compound  space group  case  method  remark  result
4H-SiC  P63mc  S on C's site next to a vacancy of C, on the hexagonal site of C and the quasi-cubic site of C, net spin 1 μB at charge +3 and 0 μB at charge +2  HSE06  the pair isn't bound at some charges  mass-weighted displacement ΔQ between the charge states (+3/+2) 1.51 amu^½ Å; largest displacement of an atom between the charge states (+3/+2) 0.15 Å
rearranged form of amorphous Si3N4 with F and NH  -  one impact of a neutral 50 eV Ar atom, incident at 30° from the normal, on a line that passes 0.63 Å from N 1.0 Å below the top and 1.27 Å from H 0.8 Å below the top, slab at 0 K, at the moment of the greatest force on the projectile  r2SCAN molecular dynamics  one trajectory, not a mean; a learned potential made the glass  force on the projectile 34.9 eV/Å; distance from the projectile to the nearest N atom 1.56 Å; kinetic energy of the projectile 29.60 eV
pristine W(110) slab  -  band of the bend of CH bonded to two C and W (mixed with the C-C stretch of CH bonded to two C and W; the 7th highest in wavenumber of 7 such; 3 modes per cell) at the reacting site after the step aniline → NHPh* + H* (aniline dissociates at a bond to H), 1.1 nm² per periodic cell  r2SCAN+rVV10  such values missed their lab check in r2SCAN+rVV10; the product may have lower forms  harmonic wavenumber of the band's lowest mode 672 cm-1; harmonic wavenumber of the band's highest mode 731 cm-1
cubic Y2O3  -  point defect Fe_Y, at the Y site with 6 O neighbors (average distance 2.28 Å), spin moment 4 μB in the +1 charge state and 5 μB in the 0 charge state  DD-r2SCAN  such values missed their lab check  vertical emission energy if radiative (electron capture at charge +1) 4.29 eV; vertical photoionization energy (electron release from charge 0) 6.58 eV
amorphous In-Ga-Zn oxide (In:Ga:Zn = 10:1:1)  -  O atom (bonded to 4 In; 3.53 Å from the defect) at interstitial H (charge +1; as a hydroxyl; nearest metals In at 2.6 Å, Ga at 2.7 Å, In at 2.7 Å, In at 3.3 Å and In at 3.4 Å)  HSE06 on r2SCAN geometries  such values missed their lab check; a learned potential made the glass; includes a lasting rearrangement of the glass  quadrupole coupling C_Q of ¹⁷O -2.82 MHz
Ti3SiC2  P63/mmc, hexagonal  vacancy-mediated lanthanum diffusion, replacing silicon, with a silicon-site vacancy as its partner  optB86b-vdW on r2SCAN geometries  not checked against measurements; activation energies built on it missed their lab check  migration barrier (within the (001) plane) 0.71 eV; top of the highest hop in which the guest moves (above the lowest guest-vacancy pair) 0.39 eV
indium zinc oxide (amorphous, 1 In per 1 Zn)  -  Zn atom (bonded to 4 O; 3.46 Å from the defect) at interstitial H (charge -1; as H on metal; nearest metals Zn at 1.7 Å, Zn at 1.7 Å, Zn at 2.1 Å, In at 3.4 Å and Zn at 3.5 Å)  r²SCAN  such values missed their lab check; a learned potential made the glass; usually not the lowest form at this charge; includes a lasting rearrangement of the glass  quadrupole coupling C_Q of ⁶⁷Zn 26.4 MHz; field-gradient asymmetry η 0.29
indium gallium oxide (amorphous, 1 In per 5 Ga)  -  O atom (of a hydroxyl; neighbours Ga at 1.87 Å (which has 5 O), In at 2.19 Å (6 O); H at 1.040 Å; 1.04 Å from the defect) at interstitial H (charge +1; as a hydroxyl; nearest metals Ga at 2.3 Å, Ga at 2.5 Å, In at 2.5 Å, Ga at 2.6 Å and Ga at 3.0 Å), 1 eV line broadening, absolute energy scale set by the measured peak of ZnO  LAK with a full core hole on r2SCAN geometries  such values missed their lab check; a learned potential made the glass  onset of the O K-edge absorption (where the cross-section reaches 0.25 Mb) 533.32 eV; centroid of the O K-edge absorption (over 528 to 548 eV) 539.84 eV; peak energy of the O K-edge absorption (1st of 4 peaks) 534.9 eV; peak energy of the O K-edge absorption (2nd of 4 peaks) 538.8 eV; peak energy of the O K-edge absorption (3rd of 4 peaks) 540.6 eV; peak energy of the O K-edge absorption (4th of 4 peaks) 545.5 eV
clean Si(100)-p(2×2) with buckled dimers  -  C atom (bonded to 3 H and C; one of 4 alike) of intact adsorbed Zr(NEtMe)4, θ = 0.42 nm⁻²  r2SCAN+rVV10  partly dissociated, with a bond stretched by over 18%  bond length C-H 1.09 Å; bond length C-C 1.53 Å; height above the adsorbate-free surface's top heavy atom 4.6 Å
pristine Ru(0001) slab  -  band of the Co-C stretch of C bonded to Co, O and three Ru (one mode per cell) at the reacting site after the step CoCp(CO)2 → Co(C5H5)(CO)* + CO*, 1.0 nm² per periodic cell  PBEsol  not checked against measurements; the product may have lower forms  infrared intensity (per cell, field normal to the surface) 9.9 km/mol
CdS:I (wurtzite, P6₃mc) with I replacing 1.39% of the S atoms (2.8×10²⁰ cm⁻³)  -  neutral dopants in a periodic supercell, lattice constants fixed at the undoped r2SCAN+rVV10 values, without SOC  TASK on r2SCAN geometries  not checked against measurements  shift on doping of the lowest level into which the valence band edge splits -0.243 eV; spectral weight of the lowest level into which the valence band edge splits 7 %; shift on doping of the second-lowest level into which the valence band edge splits 0.008 eV; spectral weight of the second-lowest level into which the valence band edge splits 91 %
wurtzite AlN  -  nearest-neighbor Si_Al–Li_Al pair, charge -1, C1 symmetry, local vibrational mode: the only one, mainly a stretch of N-Si  r²SCAN  may lie within the host's longitudinal optical band  share of the mode's kinetic energy (on an N 1.71 Å from the defect's Si) 0.60; share of the mode's kinetic energy (on the defect's Si) 0.20